Q: What does DD-PBE0 on HSE06 geometries give for a defect pair of a single vacancy and a substitutional In atom in Ge (at the measured lattice, charge -2, spin 1/2, about C2h symmetry, nucleus: Ge with 3 Ge at 2.46 to 2.49 Å and 1 In at 2.83 Å, 3.74 Å from the atom with the most spin, mean of 2 alike) (remark: probably depends on the cell's size; sensitive to the k-mesh; rough, as it's sensitive to the k-mesh; the isotropic part lacks core polarization)?
A: The isotropic component of the germanium-73 hyperfine tensor is 4.56 MHz and the ⁷³Ge dipolar hyperfine constant T (A∥ = a$_{iso}$ + 2T) is 0.10 MHz.